DFT results

HSE06 run on HfO2 in Pca21, Ti on Hf's site next to interstitial H, charge +2, spin 1/2, about C1 symmetry, nucleus: Hf with 7 O at 2.11 to 2.22 Å, 2.16 Å from the atom with the most spin (remark: hardly checked against measurements for such a metal; the electron may be partly the host's own; the isotropic part lacks core polarization) finished: principal ¹⁷⁷Hf hyperfine value (smallest in size) = -13.1 MHz, principal ¹⁷⁷Hf hyperfine value (middle in size) = -13.3 MHz, principal ¹⁷⁷Hf hyperfine value (largest in size) = -14.7 MHz